Calculated properties

crystal; space group; theory; result
Y5LaPSb5; Cm; DFT (r2SCAN); "mean nearest-neighbour (NN) distance of lanthanum for a coordination number of 6 3.171 Å; mean nearest-neighbour (NN) distance of yttrium for a coordination number of 6 3.080 Å"
Y2LaPS2; P1; DFT (r2SCAN); mean nearest-neighbour (NN) distance of lanthanum for a coordination number of 6 2.914 Å
La4Te2SeS; P2/m; DFT (r2SCAN); mean nearest-neighbour (NN) distance of lanthanum for a coordination number of 6 3.133 Å
Y5La3Ge3Se5; Cm; DFT (PBEsol); "mean nearest-neighbour (NN) distance of lanthanum for a coordination number of 6 2.967 Å; mean nearest-neighbour (NN) distance of yttrium for a coordination number of 6 2.936 Å"